{"compound": "TiNbC2", "space_group": "#166", "method": "DFT-LDA", "computed electronic band gap [eV]": 0.0}
{"compound": "Mo5As4", "space_group": "I4/m", "method": "SCAN", "DOS near EF (about ±0.4 eV) [states/eV per atom]": 0.432}
{"compound": "ZrTaNb2N4", "space_group": "#156", "method": "r2SCAN+D3(BJ)-ATM", "DOS near EF (about ±0.2 eV) [states/eV per atom]": 0.213}
{"compound": "ordered Mg0.5Zn0.5O", "space_group": "#31", "method": "PBE+D4", "remark": "doubtful: it includes the strain energy of another functional's geometry", "enthalpy of formation [eV/atom]": -2.1}